formula; system; functional; remark; Bader charge on Mo in the ground state [e]; Bader charge of Mo with the core hole (hole charge included) [e]
Mo(110), with half a layer of O in threefold hollows (2×1); "surface Mo atom (bonded to O and 10 Mo, and to C of the adsorbate; 1.1 Å below the adsorbate-free surface's top heavy atom; one of 2 alike) beside reacted GaMe3 (split into C2H6Ga (on O) and CH3 (on Mo)), coverage 0.89 per nm²"; r²SCAN on r²SCAN+rVV10 geometries; other products may be lower; 0.57; 0.12